Compound, Space group, Theory, Remark, Result
Pm-3m KTaO3(110) on Pbam Pb3O4(100), -, r2SCAN+rVV10, -, ideal work of separation 1.04 J/m^2; minimum interfacial distance 2.01 Å; interface dipole potential step ΔV 0.331 eV
Ca4Al6O13(100)/tetragonal BaTiO3(100), -, r2SCAN+rVV10, -, ideal work of separation 1.57 J/m^2; minimum interfacial distance 1.82 Å; interface dipole potential step ΔV -1.33 eV
Im-3m Li(100) on P213 RuSi(100), -, r2SCAN+rVV10, -, minimum interfacial distance 2.43 Å; interface dipole potential step ΔV -1.60 eV
"Bi2TeO6(110)/BaO(100), lattice match 2", -, r2SCAN+rVV10, -, ideal work of separation 0.888 J/m^2; minimum interfacial distance 2.11 Å; interface dipole potential step ΔV 1.67 eV
SnS(100)/Ge(111), -, r2SCAN+rVV10, -, ideal work of separation 0.731 J/m^2; minimum interfacial distance 2.34 Å; interface dipole potential step ΔV -1.10 eV
tetragonal GeO2(100)/PbBrF(001), -, r2SCAN+rVV10, -, ideal work of separation 0.215 J/m^2; minimum interfacial distance 3.23 Å; interface dipole potential step ΔV 0.256 eV
BiOI(001) grown on SrF2(110), -, r2SCAN+rVV10 with HSE06 band edges, -, valence band offset of the film with respect to the substrate 1.87 eV; conduction band offset of the film with respect to the substrate -5.19 eV
Pnma SrZnO2(001) on R3m InSe(0001), -, r2SCAN+rVV10 with HSE06 band edges, -, valence band offset of the film with respect to the substrate -0.283 eV; conduction band offset of the film with respect to the substrate 2.45 eV
AlAs0.9375Sb0.0625/GaAs on GaAs(001), -, HSE06+SOC, -, conduction band offset of the second layer with respect to the first layer -0.0549 eV; valence band offset of the first layer with respect to the second layer -0.419 eV; calculated bandgap of the first layer 1.78 eV; calculated bandgap of the second layer 1.30 eV
Al(100)/KNiF3(100), -, r2SCAN+rVV10, -, minimum interfacial distance 1.88 Å; interface dipole potential step ΔV 0.376 eV
P63/mmc C(0001) on P21/c LaVO4(011), -, r2SCAN+rVV10 with HSE06 band edges, this method failed a lab check: a barrier's change between two metals on one substrate, electron barrier height 1.72 eV; hole barrier height 3.39 eV
TiZn on amorphous HfO2, -, r2SCAN with HSE06 band edges, a learned potential made the glass; doubtful, hole barrier height 4.17 eV
Pm-3m NiAl(110) on R-3m KNdS2(10-14), -, r2SCAN+rVV10 with HSE06 band edges, this method failed a lab check: a barrier's change between two metals on one substrate; 4f levels left out, electron barrier height 1.01 eV; hole barrier height 2.07 eV
Sr2Ta2O7(010)/GaAs(110), -, r2SCAN+rVV10, -, ideal work of separation 0.788 J/m^2; minimum interfacial distance 2.09 Å; interface dipole potential step ΔV -1.59 eV
hexagonal Si3N4(10-10)/ZnSe(110), -, r2SCAN+rVV10, -, ideal work of separation 0.906 J/m^2; minimum interfacial distance 1.93 Å; interface dipole potential step ΔV 0.401 eV
La2Pd2O5(100) grown on trigonal La2O3(0001), -, r2SCAN+rVV10 with HSE06 band edges, -, valence band offset of the film with respect to the substrate 0.376 eV; conduction band offset of the film with respect to the substrate -2.04 eV
SrCO3(001)/Ba3Nb2O8(0001), -, r2SCAN+rVV10, -, ideal work of separation 1.08 J/m^2; minimum interfacial distance 2.40 Å; interface dipole potential step ΔV 0.484 eV
PdF4(010) grown on Lu2Si2O7(110), -, r2SCAN+rVV10 with HSE06 band edges, -, valence band offset of the film with respect to the substrate -1.21 eV; conduction band offset of the film with respect to the substrate -4.98 eV
YFe4Si2(110) surface, Pnnm, r²SCAN, -, E_surf 1.9 J/m^2
MoP(10-11)/Ni3Sn4(20-1), -, r2SCAN+rVV10, -, ideal work of separation 2.64 J/m^2; minimum interfacial distance 2.23 Å; contact potential difference -0.0134 eV
HgCdTe2(100) [zincblende (110)] grown on Zr2N2S(0001), -, r2SCAN+rVV10 with HSE06 band edges, -, valence band offset of the film with respect to the substrate 0.780 eV; conduction band offset of the film with respect to the substrate -0.218 eV
P-3m1 Ba5Ta4O15(0001) on P63mc GaN(11-20), -, r2SCAN+rVV10, -, ideal work of separation 0.717 J/m^2; minimum interfacial distance 2.04 Å; interface dipole potential step ΔV -2.69 eV
MgCd2S3, Cmc21, an estimate of the branch point (r2SCAN), -, branch-point energy relative to the valence band maximum 1.85 eV
LaMg2(110)/BeS(110), -, r2SCAN+rVV10, this method failed a lab check: work of separation, ideal work of separation 1.02 J/m^2
NbGe2 deposited on Si(100), -, r2SCAN with HSE06 band edges, -, electron barrier height 0.432 eV; hole barrier height 0.687 eV
Au(110)/BAs(110), -, r2SCAN+rVV10, -, minimum interfacial distance 2.17 Å; interface dipole potential step ΔV -0.00634 eV
"Pmc21 InGaN2(100) [wurtzite (11-20)] on Fd-3m Ge(110), fit 2", -, r2SCAN+rVV10 with HSE06 band edges, -, valence band offset of the film with respect to the substrate -1.56 eV; conduction band offset of the film with respect to the substrate -0.637 eV
La2ZrO5, Pnma, GGA-PBEsol, -, crystallographic density D_x 6.09 g/cc; E_hull (compound itself excluded from the hull) 17 meV atom⁻¹
Co3Y on amorphous SiO2, -, r²SCAN, a learned potential made the glass, "effective gate work function φ_m,eff 3.30 eV; work function of the separated electrode 2.81 eV; work of separation W_sep without relaxation 2.28 J/m^2"
TaAs2(100)/Co2FeGa(111), -, r2SCAN+rVV10, -, ideal work of separation 3.60 J/m^2; minimum interfacial distance 2.17 Å; contact potential difference 0.803 eV
P42/mnm ZnF2(101) on P63/mmc BaNiO3(10-10), -, r2SCAN+rVV10, -, ideal work of separation 0.733 J/m^2; minimum interfacial distance 2.08 Å; interface dipole potential step ΔV 2.29 eV
interface of Y0.5Bi0.5LuO3 with PbZr0.75Ti0.25O3 on CaZrO3(001), -, a dielectric-dependent hybrid+SOC, -, valence band offset of the first layer with respect to the second layer 0.696 eV; calculated bandgap of the first layer 4.02 eV; calculated bandgap of the second layer 2.98 eV